Calculated properties

DFT-PBEsol predicts that a neutral As vacancy (site 2 of 2) in Al6SbAs5 (P31m) (36-atom cell) has a mean outward displacement of first-shell atoms from the defect site of -0.284 Å and a greatest distance moved by any host atom of 0.385 Å. DFT-PBEsol gives a neutral Ge-on-Sn antisite in SnSi3C2Ge2 (P3m1) (32-atom cell) a mean outward displacement of first-shell atoms from the defect site of -0.135 Å and a greatest distance moved by any host atom of 0.143 Å. DFT-PBE predicts that a neutral Ge vacancy in Li2Be2GeS (P4mm) (24-atom cell) has a mean outward displacement of first-shell atoms from the defect site of -0.178 Å and a greatest distance moved by any host atom of 0.187 Å. DFT (LDA) gives the neutral In vacancy in InAlSb2 (P-4m2) (32-atom cell) a mean outward displacement of first-shell atoms from the defect site of -0.418 Å and a greatest distance moved by any host atom of 0.466 Å.